{"formula": "Ga₂PSb", "sg": "R3m", "xc": "PBE", "density of states N(E) averaged over approximately E_F ± 0.2 eV [states/eV per atom]": 0.049}
{"formula": "PdCu₃InBi", "sg": "P6̄m2", "case": "at 8 GPa", "xc": "SCAN", "remark": "doubtful", "density of states N(E) averaged over approximately E_F ± 0.2 eV [states/eV per atom]": 0.326}